DFT results

ZnCu<sub>2</sub>SiS<sub>2</sub>Te<sub>2</sub> in C2, +1.5% equibiaxial strain in (001), other strain components zero
functional: PET-MAD-S 1.6 (machine-learned potential)
ΔE vs. the undeformed cell: 4.589 meV/atom
⟨σ<sub>∥</sub>⟩ (tension positive): 2.154 GPa

ZnMgTe<sub>2</sub> in P-4m2, under biaxial strain of -1.5% in the (001) plane
functional: DFT-LDA
ΔE vs. the undeformed cell: 2.378 meV/atom
⟨σ<sub>∥</sub>⟩ (tension positive): -0.861 GPa

AlGaNP in P3m1, +4.5% strain along [0001], no Poisson relaxation
functional: MACE-MPA-0+D3(BJ) (machine-learned potential)
ΔE vs. the undeformed cell: 18.45 meV/atom
axial stress under uniaxial loading (tensile positive): 8.369 GPa

HfCs<sub>2</sub>Cl<sub>4</sub>Br<sub>2</sub> in C2/m, under biaxial strain of +3% in the (100) plane
functional: PET-OMAD-S (machine-learned potential)
ΔE vs. the undeformed cell: 2.883 meV/atom
⟨σ<sub>∥</sub>⟩ (tension positive): 0.396 GPa

La<sub>2</sub>MgSiO<sub>6</sub> in I4/m, +2.4% equibiaxial strain in (001), other strain components zero
functional: DFT (PBEsol)
ΔE vs. the undeformed cell: 15.45 meV/atom
⟨σ<sub>∥</sub>⟩ (tension positive): 8.804 GPa

Ru<sub>2</sub>YGeSi in I4mm, under biaxial strain of +3% in the (001) plane
functional: HSE06 hybrid DFT
ΔE vs. the undeformed cell: 29.39 meV/atom
⟨σ<sub>∥</sub>⟩ (tension positive): 9.072 GPa

SnNiLuLi in F-43m, under biaxial strain of +1% in the (001) plane
functional: OFR2
ΔE vs. the undeformed cell: 1.777 meV/atom
⟨σ<sub>∥</sub>⟩ (tension positive): 1.871 GPa

tetragonal strontium carbide, under biaxial strain of -2.4% in the (110) plane
functional: DFT (PBEsol)
ΔE vs. the undeformed cell: 13.39 meV/atom
⟨σ<sub>∥</sub>⟩ (tension positive): -4.545 GPa

Ga<sub>2</sub>In<sub>2</sub>S<sub>3</sub>Se in R3m, under biaxial strain of +2% in the (0001) plane
functional: optB88-vdW
ΔE vs. the undeformed cell: 5.741 meV/atom
⟨σ<sub>∥</sub>⟩ (tension positive): 1.696 GPa

chalcopyrite cadmium tin arsenide, +3% strain along [110], no Poisson relaxation
functional: HISS
remark: doubtful: the k-mesh, or the interpolation on it, may be too coarse
ΔE vs. the undeformed cell: 9.007 meV/atom
axial stress under uniaxial loading (tensile positive): 3.193 GPa

Zn<sub>2</sub>Be<sub>3</sub>SeTe<sub>4</sub> in R3m, under uniaxial strain of -1.5% in the [11-20] direction
functional: DFT (PBEsol)
ΔE vs. the undeformed cell: 1.481 meV/atom
axial stress under uniaxial loading (tensile positive): -1.374 GPa

spinel titanium disulfide, strained +2.25% in shear between [110] and [001]
functional: DFT-LDA
ΔE vs. the undeformed cell: 1.210 meV/atom
shearing stress (τ): 0.971 GPa

K2AgSbO4 in I-4, +2% biaxial strain in the (001) plane, other dimensions held
functional: DFT-LDA
ΔE vs. the undeformed cell: 5.563 meV/atom
⟨σ<sub>∥</sub>⟩ (tension positive): 2.469 GPa

delafossite copper gallium oxide in R-3m, under biaxial strain of -0.5% in the (10-10) plane
functional: r2SCAN meta-GGA
ΔE vs. the undeformed cell: 0.721 meV/atom
⟨σ<sub>∥</sub>⟩ (tension positive): -2.140 GPa

SnTi<sub>2</sub>Ca<sub>2</sub>SiO<sub>10</sub> in C2, under biaxial strain of +2.25% in the (010) plane
functional: r²SCAN+D3(BJ)
ΔE vs. the undeformed cell: 7.596 meV/atom
⟨σ<sub>∥</sub>⟩ (tension positive): 4.264 GPa

rhombohedral boron nitride, under uniaxial strain of +2% in the [11-20] direction
functional: DFT-LDA
ΔE vs. the undeformed cell: 8.992 meV/atom
axial stress under uniaxial loading (tensile positive): 16.64 GPa

ilmenite-type MgGeO3 in R-3, +3% biaxial strain in the (10-10) plane
functional: OFR2
ΔE vs. the undeformed cell: 17.21 meV/atom
⟨σ<sub>∥</sub>⟩ (tension positive): 9.406 GPa

In2GaAlAs3P in Cm, +2% biaxial strain in the (001) plane
functional: DFT (PBEsol)
ΔE vs. the undeformed cell: 6.703 meV/atom
⟨σ<sub>∥</sub>⟩ (tension positive): 2.138 GPa

Mg<sub>2</sub>Be<sub>2</sub>Se<sub>3</sub>Te in R3m, under uniaxial strain of +1% in the [1-100] direction
functional: DFT-LDA
ΔE vs. the undeformed cell: 0.456 meV/atom
axial stress under uniaxial loading (tensile positive): 0.671 GPa

Sr2Li2HfSe5 in C2/m, -1% biaxial strain in the (001) plane
functional: r2SCAN meta-GGA
ΔE vs. the undeformed cell: 1.534 meV/atom
⟨σ<sub>∥</sub>⟩ (tension positive): -1.013 GPa

Cu<sub>2</sub>AgPS<sub>4</sub> in Pmn2<sub>1</sub>, under uniaxial strain of +2.4% in the [010] direction
functional: BEEF-vdW
ΔE vs. the undeformed cell: 2.085 meV/atom
axial stress under uniaxial loading (tensile positive): 1.489 GPa

Al<sub>3</sub>PAs<sub>2</sub> in P3m1, under biaxial strain of +0.8% in the (0001) plane
functional: GFN1-xTB (tight binding)
ΔE vs. the undeformed cell: 1.188 meV/atom
⟨σ<sub>∥</sub>⟩ (tension positive): 1.086 GPa

Ga3AlSb4 in Amm2, +2.4% uniaxial strain along [001], other dimensions held
functional: DFT-LDA
ΔE vs. the undeformed cell: 4.353 meV/atom
axial stress under uniaxial loading (tensile positive): 2.056 GPa

ZnCd<sub>3</sub>Se<sub>3</sub>Te in Pm, -2.4% equibiaxial strain in (010), other strain components zero
functional: Stillinger-Weber (force field)
ΔE vs. the undeformed cell: 13.59 meV/atom
⟨σ<sub>∥</sub>⟩ (tension positive): -3.388 GPa

ZnHgTe<sub>2</sub> in P-4m2, +3% equibiaxial strain in (001), other strain components zero
functional: r2SCAN meta-GGA
ΔE vs. the undeformed cell: 15.71 meV/atom
⟨σ<sub>∥</sub>⟩ (tension positive): 2.525 GPa

Zn<sub>2</sub>SnCdTe<sub>4</sub> in I-4, +1.5% strain along [001], no Poisson relaxation
functional: DFT (PBEsol)
ΔE vs. the undeformed cell: 1.024 meV/atom
axial stress under uniaxial loading (tensile positive): 0.658 GPa

arsenic triselenide in C2/m, under uniaxial strain of +3% in the [100] direction
functional: PET-OMat-S+D3(BJ) (machine-learned potential)
ΔE vs. the undeformed cell: 2.362 meV/atom
axial stress under uniaxial loading (tensile positive): 0.956 GPa

LiAu<sub>3</sub>Y<sub>4</sub> in P4/mmm, +2.4% equibiaxial strain in (001), other strain components zero
functional: PET-OMat-S (machine-learned potential)
ΔE vs. the undeformed cell: 11.50 meV/atom
⟨σ<sub>∥</sub>⟩ (tension positive): 3.091 GPa

Ga<sub>2</sub>In<sub>3</sub>AsSb<sub>4</sub> in R3m, under uniaxial strain of -1.5% in the [0001] direction
functional: DFT (PBEsol)
ΔE vs. the undeformed cell: 1.721 meV/atom
axial stress under uniaxial loading (tensile positive): -1.178 GPa

Ca<sub>3</sub>SrTe<sub>2</sub>S<sub>2</sub> in Cmmm, +1.5% equibiaxial strain in (001), other strain components zero
functional: PET-MAD-S 1.6 (machine-learned potential)
ΔE vs. the undeformed cell: 4.402 meV/atom
⟨σ<sub>∥</sub>⟩ (tension positive): 1.551 GPa

2H-zinc selenide, under biaxial strain of +2% in the (11-20) plane
functional: Stillinger-Weber (force field)
ΔE vs. the undeformed cell: 5.957 meV/atom
⟨σ<sub>∥</sub>⟩ (tension positive): 2.101 GPa

Ba3Sr3P3ICl2 in Cm, -2.4% biaxial strain in the (001) plane
functional: DFT (PBEsol)
ΔE vs. the undeformed cell: 7.335 meV/atom
⟨σ<sub>∥</sub>⟩ (tension positive): -1.507 GPa